{"formula": "Mo2IrRh", "sg": "P4/mmm", "xc": "BEEF-vdW", "E_f [eV/atom]": -0.24}
{"formula": "A15 V3Ga", "sg": "Pm-3n", "case": "+1.5% biaxial strain in the (001) plane", "xc": "DFT-HSE06", "V/N [Å³/atom]": 13.3}
{"formula": "Rb4K4Se3S", "sg": "Pm", "xc": "DFT-r2SCAN", "E_f [eV/atom]": -1.28}
{"formula": "L10-ordered MnIr", "case": "+5.4% shear strain between [110] and [001]", "xc": "DFT-PBEsol", "near-Fermi-level density of states (DOS, window half-width ≈ 0.4 eV) [states/eV per atom]": 0.986, "max. Γ phonon freq. (computed cell) [cm^-1]": 301.1, "maximum spin magnetic moment on a single atom [Bohr magnetons]": 2.015, "E_strain [meV atom⁻¹]": 27.55, "stress in shear [GPa]": 12.86}